{"formula": "monoclinic AgInGa₄Te₈", "sg": "C2", "case": "T = 600 K", "xc": "r2SCAN+rVV10", "frequency below which phonons contribute 50% of κ_L in 100 nm grains [cm⁻¹]": 28, "frequency below which phonons contribute 90% of κ_L in 100 nm grains [cm⁻¹]": 62}
{"formula": "MgZnSeS", "sg": "R3m", "case": "at 300 K", "xc": "DFT (r2SCAN)", "frequency below which phonons contribute 50% of κ_L in 100 nm grains [cm⁻¹]": 77, "frequency below which phonons contribute 90% of κ_L in 100 nm grains [cm⁻¹]": 161}
{"formula": "tetragonal PtAlCrO₆", "sg": "P4₂nm", "case": "T = 600 K", "xc": "DFT (r2SCAN)", "frequency below which phonons contribute 50% of κ_L in 100 nm grains [cm⁻¹]": 108, "frequency below which phonons contribute 90% of κ_L in 100 nm grains [cm⁻¹]": 272}
{"formula": "CaFe2(P2O7)2", "sg": "P-1", "case": "at 300 K", "xc": "r2SCAN+U", "frequency below which phonons contribute 50% of κ_L in 100 nm grains [cm⁻¹]": 89, "frequency below which phonons contribute 90% of κ_L in 100 nm grains [cm⁻¹]": 294}
{"formula": "monoclinic NaPr₂OsO₆", "sg": "P2₁/c", "case": "T = 300 K", "xc": "DFT (r2SCAN)", "frequency below which phonons contribute 50% of κ_L in 100 nm grains [cm⁻¹]": 58, "frequency below which phonons contribute 90% of κ_L in 100 nm grains [cm⁻¹]": 151}
{"formula": "orthorhombic MnSb₂S₄", "sg": "Pnma", "case": "T = 300 K", "xc": "DFT (r2SCAN)", "frequency below which phonons contribute 50% of κ_L in 100 nm grains [cm⁻¹]": 44, "frequency below which phonons contribute 90% of κ_L in 100 nm grains [cm⁻¹]": 99}
{"formula": "orthorhombic lithium copper vanadate", "case": "T = 300 K", "xc": "DFT (r2SCAN)", "frequency below which phonons contribute 50% of κ_L in 100 nm grains [cm⁻¹]": 111, "frequency below which phonons contribute 90% of κ_L in 100 nm grains [cm⁻¹]": 427}
{"formula": "orthorhombic CaB₄S₇", "sg": "Pmn2₁", "case": "T = 300 K", "xc": "DFT (r2SCAN)", "frequency below which phonons contribute 50% of κ_L in 100 nm grains [cm⁻¹]": 204, "frequency below which phonons contribute 90% of κ_L in 100 nm grains [cm⁻¹]": 356}
{"formula": "Ba3Al4O9", "sg": "P-1", "case": "at 300 K", "xc": "DFT (r2SCAN)", "frequency below which phonons contribute 50% of κ_L in 100 nm grains [cm⁻¹]": 49, "frequency below which phonons contribute 90% of κ_L in 100 nm grains [cm⁻¹]": 326}
{"formula": "monoclinic PrCuS₂", "sg": "P2₁/c", "case": "T = 300 K", "xc": "DFT (r2SCAN)", "frequency below which phonons contribute 50% of κ_L in 100 nm grains [cm⁻¹]": 43, "frequency below which phonons contribute 90% of κ_L in 100 nm grains [cm⁻¹]": 147}
{"formula": "tetragonal FeAuO₄", "sg": "I4₁md", "case": "T = 300 K", "xc": "r2SCAN+U", "frequency below which phonons contribute 50% of κ_L in 100 nm grains [cm⁻¹]": 97, "frequency below which phonons contribute 90% of κ_L in 100 nm grains [cm⁻¹]": 186}
{"formula": "rhombohedral Sr₃MgPdO₆", "sg": "R3̄c", "case": "T = 600 K", "xc": "DFT (r2SCAN)", "frequency below which phonons contribute 50% of κ_L in 100 nm grains [cm⁻¹]": 84, "frequency below which phonons contribute 90% of κ_L in 100 nm grains [cm⁻¹]": 234}